Computed values

compound & symmetry & system & method & remark & ΔE$_{sub}$ [eV] \\
\hline
Al$_7$Ni & Fm$\bar{3}$m, no. 225 & Zn substituting for Al (Zn$_{\mathrm{Al}}$) (next to 12 Al), 1-in-28 replacement & DFT (r2SCAN) & - & 0.26 \\
AuLaO$_3$ & P2$_1$/m, no. 11 & Zn substituting for Au (Zn$_{\mathrm{Au}}$), 1-in-6 replacement & hybrid DFT (HSE06) & doubtful: it includes the strain energy of another functional's geometry & -0.87 \\
InGa3P2As2 & Amm2 & Se substituting for As, 1 in 8 & r2SCAN+D3(BJ) & - & 0.52 \\
SrGeOSe2 & P212121 & Ca substituting for Sr, 1 in 8 & hybrid DFT (HSE06) & - & 0.36 \\
ZnHg$_3$CdSe$_5$ & Imm2, no. 44 & Bi substituting for Se (Bi$_{\mathrm{Se}}$) (site 4 of 5), 1-in-15 replacement & r2SCAN+SOC & doubtful: it includes the strain energy of another functional's geometry & 2.09 \\
Sr2Au2Ge3 & P21/m & Zn substituting for Ge (9-fold site), 1 in 12 & DFT (r2SCAN) & - & 0.04 \\
YGaAl2 & P4/mmm & Tl substituting for Al, 1 in 16 & DFT (PBEsol) & - & 0.49 \\
CrMoWC$_3$ & P$\bar{6}$, no. 174 & Ti substituting for Cr (Ti$_{\mathrm{Cr}}$), 1-in-6 replacement & MS-B86bl & doubtful: it includes the strain energy of another functional's geometry & -0.57 \\
Y$_2$SrO$_4$ & Fd$\bar{3}$m, no. 227 & Ca substituting for Y (Ca$_{\mathrm{Y}}$), 1-in-8 replacement & DFT (r2SCAN) & - & 4.37 \\
Al$_3$Cu$_2$Ba & Cmcm, no. 63 & Ni substituting for Cu (Ni$_{\mathrm{Cu}}$), 1-in-8 replacement & r2SCAN+rVV10 & - & -0.49 \\
wurtzite MgSe & - & Bi substituting for Se (Bi$_{\mathrm{Se}}$), 1-in-36 replacement & DFT (PBEsol) & - & 3.79 \\
PtAg8 & I4/mmm & Li substituting for Ag (next to 10 Ag and 2 Pt), 1 in 24 & PET-OMat-S (machine-learned potential) & - & -0.75 \\
SnCu$_2$Te$_3$ & Imm2, no. 44 & Hg substituting for Cu (Hg$_{\mathrm{Cu}}$), 1-in-10 replacement & DFT (LDA) & doubtful: it includes the strain energy of another functional's geometry & 0.33 \\
ZnTe & P6$_4$22, no. 181 & Pd substituting for Zn (Pd$_{\mathrm{Zn}}$), 1-in-12 replacement & DFT (r2SCAN) & doubtful & 1.00 \\
Ga$_2$In$_4$PAs$_5$ & C2, no. 5 & Sn substituting for In (Sn$_{\mathrm{In}}$) (next to 3 As and 1 P), 1-in-12 replacement & DFT (r2SCAN) & doubtful & 1.04 \\
FeCo3Pt4 & I4/mmm & Ir substituting for Co (next to 4 Co and 8 Pt), 1 in 12 & DFT (r2SCAN) & doubtful: it includes the strain energy of another functional's geometry & 0.54 \\
In$_2$CdSe$_4$ & I4$_1$/amd, no. 141 & Zn substituting for In (Zn$_{\mathrm{In}}$), 1-in-8 replacement & PET-OMat-S (machine-learned potential) & - & 0.75 \\
Al$_6$Ni$_2$Pt$_3$Co & C2/m, no. 12 & Ga substituting for Al (Ga$_{\mathrm{Al}}$) (next to 2 Co, 2 Ni and 4 Pt), 1-in-12 replacement & hybrid DFT (HSE06) & not the ground state; doubtful: it includes the strain energy of another functional's geometry & 0.78 \\
face-centered cubic Ni & - & Sn at a substitutional site (Sn$_{\mathrm{Ni}}$), 1-in-27 replacement & DFT (LDA) & - & -0.30 \\
MgCd7Te8 & R3m & Se substituting for Te (site 2 of 8), 1 in 24 & DFT (PBEsol) & doubtful: it relaxed to a cell whose proportions differ from the given one's by over 8% & -0.30 \\
Sc2C & P-3m1 & La substituting for Sc, 1 in 18 & DFT (LDA) & doubtful: it includes the strain energy of another functional's geometry & 0.95 \\
Ba$_2$NH & R3m, no. 160 & C substituting for N (C$_{\mathrm{N}}$), 1-in-7 replacement & BLYP & doubtful: it includes the strain energy of another functional's geometry & 3.48 \\
ZnPt$_2$MgBa & I$\bar{4}$m2, no. 119 & Au substituting for Pt (Au$_{\mathrm{Pt}}$), 1-in-10 replacement & GAM & doubtful: it includes the strain energy of another functional's geometry & 0.36 \\
cubic NbBaO$_3$ & - & Ta substituting for Nb (Ta$_{\mathrm{Nb}}$), 1-in-8 replacement & rSCAN & doubtful: it includes the strain energy of another functional's geometry & -0.21 \\